Ag4Pd (Ccce, #68) by DFT (PBEsol) → density of states within about 0.2 eV of the Fermi level 0.292 states/eV per atom
Ti2Mo2C3 (R3m, #160), under biaxial strain of +2% in the (0001) plane, other dimensions fixed by DFT (PBEsol) → density of states within about 0.2 eV of the Fermi level 0.596 states/eV per atom, energy relative to the unstrained cell 16.36 meV/atom, mean in-plane stress, positive in tension 11.29 GPa